PBEsol on HSE06 geometries run on monoclinic HfO2 (P2_1/c, No. 14), Ta_Hf-S_O pair, charge -1, spin 1, on the O site with 3 Hf at a mean 2.08 Å, about C1 symmetry, nucleus: Hf with 6 O at 2.04 to 2.34 Å and 1 S at 2.37 Å, 4.41 Å from the atom with the most spin (remark: hardly checked against measurements for such a metal; the isotropic part lacks core polarization) finished: isotropic ¹⁷⁷Hf hyperfine coupling a = 10.2 MHz, axial ¹⁷⁷Hf hyperfine coupling b (A∥ = a + 2b) = 0.61 MHz